Computed values

1. Cd6S3Se2Te (P31m): LDA frequency of the lowest Γ-point optical mode (negative values denote imaginary frequencies) 34.68 1/cm
2. MoTe2, sheet, -0.8% uniaxial strain in its plane, at right angles to a shortest lattice vector: LDA frequency of the lowest Γ-point optical mode (negative values denote imaginary frequencies) 120.0 1/cm
3. Ir3NiSi4 (R3): MACE-MPA-0 (machine-learned potential) frequency of the lowest Γ-point optical mode (negative values denote imaginary frequencies) 88.42 1/cm
4. ordered W0.5Mo0.5S2 (P-6m2): PBE+D3(BJ) frequency of the lowest Γ-point optical mode (negative values denote imaginary frequencies) 33.84 1/cm, average high-frequency dielectric constant 12.18